LuPdIn (P31m), neutral point defect V_{Pd} (next to 6 In and 3 Lu), 27-atom simulation cell, with respect to the elemental phases / GGA-PBEsol / energy of formation: 1.4 eV
GeSi4 (Cm), neutral point defect Li_{i}, 30-atom cell, Si-rich growth conditions / AM05 (remark: doubtful: it includes the strain energy of another functional's geometry) / energy of formation: 0.3 eV
Bi5SbTe9, neutral point defect V_{Te} (site 5 of 9) in a sheet, 30-atom simulation cell, with respect to the elemental phases / r2SCAN meta-GGA / energy of formation: 1.6 eV
Li4Au2SiSn (R3m), neutral Au vacancy (11-fold site), 32-atom cell, from the pure elements / AM05 (remark: doubtful: it includes the strain energy of another functional's geometry) / energy of formation: 1.7 eV
Cd5S2SeTe2 (Cm), neutral point defect Li_{i}, 30-atom simulation cell, with respect to the elemental phases / AM05 (remark: doubtful: it includes the strain energy of another functional's geometry) / energy of formation: -0.4 eV
Ta2WMoP4 (Amm2), neutral point defect V_{Ta} (site 2 of 2), 24-atom simulation cell, with respect to the elemental phases / GGA-PBEsol / energy of formation: 3.5 eV
willemite-II Si3N4 (I-43d), neutral Si-on-N antisite, 28-atom cell, Si-rich / DFT-LDA (remark: doubtful: it includes the strain energy of another functional's geometry) / energy of formation: 5.2 eV
Mo4STe7 (P3m1), neutral point defect Cu_{i}, 36-atom simulation cell, with respect to the elemental phases / RPBE (remark: doubtful: it includes the strain energy of another functional's geometry) / energy of formation: 1.0 eV